- V2MgS4 (space group No. 12): DFT-PBEsol elastic-constant Debye temperature TD 490.4 K
- ordered SrSe0.75Te0.25 (space group No. 139): DFT-PBEsol elastic-constant Debye temperature TD 249.4 K
- Rh2ZnAl (space group P4/mmm): hybrid DFT (HSE06) elastic-constant Debye temperature TD 471.6 K
- InSc2Li (space group No. 63): hybrid DFT (HSE06) elastic-constant Debye temperature TD 357.3 K